Simulation summary

r2SCAN+rVV10 gives platinum disulphide (PtS2) (space group R-3m) a shear modulus of 26 GPa and a Young's modulus of 67 GPa.

r2SCAN+U gives Ni6O7 (space group P-1) a shear modulus of 93 GPa and a Young's modulus of 237 GPa.

r2SCAN+rVV10 predicts that Ca2Pd3 (space group R-3m) has a shear modulus of 25 GPa and a Young's modulus of 67 GPa.

DFT-r2SCAN gives TaBaO3 (space group Pm-3m) a shear modulus of 101 GPa and a Young's modulus of 258 GPa.

r2SCAN+U gives FeNa6O4 (space group Cmc2_1) a shear modulus of 28 GPa and a Young's modulus of 73 GPa.

DFT-r2SCAN gives Ta4ScC4 (space group C2/m) a shear modulus of 164 GPa and a Young's modulus of 404 GPa.

r2SCAN+rVV10 gives GaZn2AgS4 (space group I-42m) a shear modulus of 27 GPa and a Young's modulus of 74 GPa.

DFT-r2SCAN gives Pd3Bi2S2 (space group I213) a shear modulus of 16 GPa and a Young's modulus of 44 GPa.

DFT-r2SCAN predicts that GaNbNi2 (space group P6_3/mmc) has a shear modulus of 87 GPa and a Young's modulus of 229 GPa.

DFT-r2SCAN predicts that ScCr(BO3)2 (space group R-3) has a shear modulus of 101 GPa and a Young's modulus of 257 GPa.

DFT-r2SCAN gives Ga8RuU2 (space group P4/mmm) a shear modulus of 67 GPa and a Young's modulus of 165 GPa.

r2SCAN+U predicts that VAl2O5 (space group C2/c) has a shear modulus of 136 GPa and a Young's modulus of 341 GPa.

DFT-r2SCAN predicts that Ta2HfP (space group I-4) has a shear modulus of 91 GPa and a Young's modulus of 238 GPa.

DFT-r2SCAN predicts that V3CAs (space group Cmcm) has a shear modulus of 87 GPa and a Young's modulus of 229 GPa.

r2SCAN+rVV10 gives Ca2CdN2 (space group I4/mmm) a shear modulus of 48 GPa and a Young's modulus of 121 GPa.

DFT-r2SCAN predicts that BaMg3Zn2 (space group P6/mmm) has a shear modulus of 18 GPa and a Young's modulus of 45 GPa.

DFT-r2SCAN predicts that LaTeI (space group Pmmn) has a shear modulus of 8 GPa and a Young's modulus of 19 GPa.

r2SCAN+rVV10 predicts that Zn2HgS3 (space group Cmc2_1) has a shear modulus of 26 GPa and a Young's modulus of 71 GPa.

DFT-r2SCAN predicts that LiSiB (space group P63mc) has a shear modulus of 132 GPa and a Young's modulus of 290 GPa.

DFT-r2SCAN predicts that Ni2Mg3Sc2 (space group Cmmm) has a shear modulus of 27 GPa and a Young's modulus of 71 GPa.

DFT-PBEsol predicts that V3N2 (space group Pmn21) has a shear modulus of 171 GPa and a Young's modulus of 430 GPa.

DFT-r2SCAN predicts that Y3ThP4 (space group Cmmm) has a shear modulus of 64 GPa and a Young's modulus of 158 GPa.

DFT-r2SCAN gives CoLiN (space group Pnma) a shear modulus of 45 GPa and a Young's modulus of 110 GPa.

r2SCAN+U gives Mg30ZnMnO32 (space group P4/mmm) a shear modulus of 129 GPa and a Young's modulus of 309 GPa.